Simulation summary

Task: estimate the r2SCAN result for TiMo intermetallic (Imma, #74).
Answer: 3d-projected local density of states at the Fermi level per eV per titanium atom 1.07 and 4d-projected local density of states at the Fermi level per eV per molybdenum atom 0.84

Task: estimate the HSE06 result for FrRbAg2Po2 (P-3m1).
Answer: computed E_gap 0.43 eV

Task: estimate the r2SCAN result for CoNi2Ga6 intermetallic (P-3m1, #164).
Answer: g(EF) 0.47 per eV per atom

Task: estimate the r2SCAN+rVV10 shifted to the HSE06 gap result for Rb2MgI2Cl2 (I4/mmm, #139).
Answer: ordinary-ray index of refraction at a wavelength of 589 nm 1.80 and refractive index nc at 589 nm 1.85